DFT results

Formula & Method & Remark & Result \\
\hline
Al3Sc(111)/Ti-ended PbTiO3(100) (tetragonal perovskite structure) & r2SCAN+rVV10 with HSE06 band edges & - & n-type Schottky barrier 0.27 eV \\
I4/mmm HfH2(101) on Fm-3m SrSe(100) & r2SCAN+rVV10 with HSE06 band edges & this method failed a lab check: a barrier's change between two metals on one substrate & n-type Schottky barrier 0.67 eV; p-type Schottky barrier 2.26 eV \\
RuAl/InGaAs2(001) metal-semiconductor junction & r2SCAN with HSE06 band edges & this method failed a lab check: a barrier's change between two contacts on one III–V crystal; this method failed a lab check: a barrier's change between two nitrides or other such compounds on Si or Ge & n-type Schottky barrier -0.02 eV; p-type Schottky barrier 0.54 eV \\
HfN(100) on Te(10-10) & r2SCAN+rVV10 with HSE06 band edges & this method failed a lab check: a barrier's change between two metals on one substrate & n-type Schottky barrier 0.30 eV; p-type Schottky barrier 0.11 eV \\
amorphous P0.7Si0.3O2.35/4H-SiC stack & r2SCAN with hybrid band edges & a learned potential made the glass; this method failed a lab check: barrier for electrons & conduction band discontinuity (P0.7Si0.3O2.35 relative to 4H-SiC) 4.763 eV \\
TiSb2(110) on MgTe(10-10) & r2SCAN+rVV10 with HSE06 band edges & this method failed a lab check: a barrier's change between two metals on one substrate & n-type Schottky barrier 1.58 eV; p-type Schottky barrier 1.53 eV \\
Y/CdTe(001) metal-semiconductor junction & r2SCAN with HSE06 band edges & this method failed a lab check: a barrier's change between two contacts on one III–V crystal; this method failed a lab check: a barrier's change between two nitrides or other such compounds on Si or Ge & n-type Schottky barrier -0.13 eV; p-type Schottky barrier 1.37 eV \\
Nb3Te/AlN(0001) metal-semiconductor junction & r2SCAN with HSE06 band edges & this method failed its lab check & n-type Schottky barrier 2.17 eV; p-type Schottky barrier 3.43 eV \\
Sr(0001) on ZrCl2(0001) & r2SCAN+rVV10 with HSE06 band edges & this method failed a lab check: a barrier's change between two metals on one substrate & n-type Schottky barrier 0.51 eV; p-type Schottky barrier 0.86 eV \\
PrPt2(100) on InVO4(011) & r2SCAN+rVV10 with HSE06 band edges & this method failed a lab check: a barrier's change between two metals on one substrate; 4f levels left out & n-type Schottky barrier 1.16 eV; p-type Schottky barrier 3.49 eV \\
amorphous Nb0.8Ti0.2O2.4/4H-SiC stack & r2SCAN with hybrid band edges & a learned potential made the glass; this method failed a lab check: barrier for electrons & conduction band discontinuity (Nb0.8Ti0.2O2.4 relative to 4H-SiC) -0.046 eV \\
Au(001) on CeO2(110) (fluorite structure) & r2SCAN+rVV10 with HSE06 band edges & - & n-type Schottky barrier 1.40 eV \\
Ti2GaN(10-11) on Cu2CdSiTe4(001) & r2SCAN+rVV10 with HSE06 band edges & this method failed a lab check: a barrier's change between two metals on one substrate & n-type Schottky barrier 0.55 eV; p-type Schottky barrier 0.59 eV \\
Be/InP(100) metal-semiconductor junction & r2SCAN with HSE06 band edges & this method failed a lab check: a barrier's change between two contacts on one III–V crystal; this method failed a lab check: a barrier's change between two nitrides or other such compounds on Si or Ge & n-type Schottky barrier 0.08 eV; p-type Schottky barrier 1.26 eV \\
Mo2B on AlGaSb2(110) & r2SCAN with HSE06 band edges & this method failed its lab check & n-type Schottky barrier 0.32 eV; p-type Schottky barrier 0.53 eV \\
ZrRuSi/Si(111) metal-semiconductor junction & r2SCAN with HSE06 band edges & this method failed its lab check & n-type Schottky barrier 0.24 eV; p-type Schottky barrier 0.88 eV \\
Sc3RuC4/4H-SiC(0001) metal-semiconductor junction & r2SCAN with HSE06 band edges & this method failed its lab check & n-type Schottky barrier 1.35 eV; p-type Schottky barrier 1.79 eV \\
MgB2(10-10) on InGaAs2(112) [zincblende (110)] & r2SCAN+rVV10 with HSE06 band edges & this method failed a lab check: a barrier's change between two metals on one substrate & n-type Schottky barrier -0.01 eV; p-type Schottky barrier 0.57 eV \\
Fm-3m HfN(100) on P42/nmc Zn3P2(001) & r2SCAN+rVV10 with HSE06 band edges & this method failed a lab check: a barrier's change between two metals on one substrate & n-type Schottky barrier 1.01 eV; p-type Schottky barrier 0.16 eV \\
monolayer SnSe2 in contact with Ta(100) & r2SCAN+rVV10 with HSE06 band edges & the sheet didn't stay whole; this method failed a lab check: a barrier's change between two contacts, against spectra & n-type Schottky barrier 0.288 eV; p-type Schottky barrier 1.147 eV \\
monolayer GeSe in contact with Ta2Se & r2SCAN+rVV10 with HSE06 band edges & this method failed a lab check: a barrier's change between two contacts, against spectra & n-type Schottky barrier 0.664 eV; p-type Schottky barrier 1.206 eV \\
Co2Si/3C-SiC(110) metal-semiconductor junction & r2SCAN with HSE06 band edges & this method failed its lab check & n-type Schottky barrier 0.57 eV; p-type Schottky barrier 1.66 eV \\
ScPt on CdS(000-1) & r2SCAN with HSE06 band edges & this method failed its lab check & n-type Schottky barrier 0.56 eV; p-type Schottky barrier 1.61 eV \\
TaPt2/4H-SiC(000-1) metal-semiconductor junction & r2SCAN with HSE06 band edges & this method failed its lab check & n-type Schottky barrier 0.99 eV; p-type Schottky barrier 2.14 eV \\